DFT results

aqueous half-reaction [Cu(CHO2)(H2O)5]⁺ + e⁻ ⇌ [Cu(CHO2)(H2O)2] + 3 H2O, ligand, in any protonation state: formate by ωB97M-V/C-PCM//B3LYP-D4 with no outer waters and a literature proton hydration energy (remark: the same calculation in ωB97M-V/SMD missed its lab check) => standard reduction potential vs SHE 0.62 V
aqueous half-reaction [VOF3(HF)(H2O)] + H⁺ + e⁻ ⇌ [VF4(H2O)2] by r2SCAN-D4/SMD//B3LYP-D4 with no outer waters (remark: the same calculation in ωB97M-V/SMD missed its lab check; the method's mean absolute error on like measurements is 0.26 V) => standard reduction potential vs SHE 0.76 V
aqueous half-reaction [RuO3(OH)(H2O)] + H⁺ + e⁻ ⇌ [RuO(OH)4] by PBE0-D3(BJ)/SMD//B3LYP-D4 with no outer waters (remark: the same calculation in ωB97M-V/SMD missed its lab check; the method's mean absolute error on like measurements is 0.38 V) => standard reduction potential vs SHE 1.74 V
aqueous half-reaction [SnF(H2O)5]³⁺ + 2 e⁻ ⇌ [SnF(H2O)3]⁺ + 2 H2O by PBE0-D3(BJ)/SMD//B3LYP-D4 with 12 explicit outer waters (remark: the method's mean absolute error on like measurements is 0.19 V) => standard reduction potential vs SHE 0.40 V
aqueous half-reaction [CoF3(H2O)3] + e⁻ ⇌ [CoF3(H2O)3]⁻ by PBE0-D3(BJ)/SMD//B3LYP-D4 with 12 explicit outer waters (remark: the method's mean absolute error on like measurements is 0.19 V) => standard reduction potential vs SHE 1.91 V
aqueous half-reaction [MoO2Cl(OH)(H2O)2] + H⁺ + e⁻ ⇌ [MoOCl(OH)2(H2O)2] by LC-ωPBE-D3(BJ)/SMD//B3LYP-D4 with no outer waters (remark: the same calculation in ωB97M-V/SMD missed its lab check; the method's mean absolute error on like measurements is 0.44 V) => standard reduction potential vs SHE 0.51 V
aqueous half-reaction [Ge(OH)3(H2O)2]⁺ + 2 H⁺ + 2 e⁻ ⇌ [Ge(OH)(H2O)3]⁺ + H2O by r2SCAN-D4/SMD//B3LYP-D4 with no outer waters (remark: the same calculation in ωB97M-V/SMD missed its lab check; the method's mean absolute error on like measurements is 0.26 V) => standard reduction potential vs SHE -0.24 V
aqueous half-reaction [Fe(C2H3N3)(H2O)5]³⁺ + e⁻ ⇌ [Fe(C2H3N3)(H2O)5]²⁺, ligand, in any protonation state: 1,2,4-triazole by ωB97M-V/SMD//B3LYP-D4 with no outer waters and a literature proton hydration energy (remark: this method missed its lab check; the method's mean absolute error on like measurements is 0.49 V) => standard reduction potential vs SHE 1.97 V